Compound & Method & Remark & Result \\
\hline
boundary diffusion of Ti in hcp Ru along the (20-21)[1-210] symmetric tilt boundary & r²SCAN & this method missed its lab check & substitutional titanium energy relative to the most stable titanium state there 0.00 eV; relative stability of the Ti_Ru–V_Ru pair (energy above the most stable Ti state there) 1.39 eV \\
Ti diffusion along the Σ13 (431)[-111] STGB in bcc Mo & GGA-PBEsol & the same calculation in r2SCAN missed its lab check & substitutional titanium energy relative to the most stable titanium state there 0.00 eV; relative stability of the Ti_Mo–V_Mo pair (energy above the most stable Ti state there) 1.64 eV; ΔE_int for Ti (interstitial or interstitialcy, relative to the most stable Ti state there) 2.19 eV \\